Task: estimate the r²SCAN+rVV10 result for the V_Rb (q = 0) defect in Rb₂KMnF₆ in I4/m (calculated in a cell of 30 atoms).
Answer: net magnetic moment of the simulation cell (spin only) 11 Bohr magnetons and max. atomic spin moment ms 3.433 Bohr magnetons

Q: What does r²SCAN+rVV10 give for the P_O defect in melilite-type Sr₂MnGe₂OS₆ (on 1 of 4 sublattice sites) (remark: not the ground state; doubtful: the run may have ended in a false, metastable or unconverged electronic or spin state)?
A: The net magnetic moment of the simulation cell (spin only) is 21 Bohr magnetons.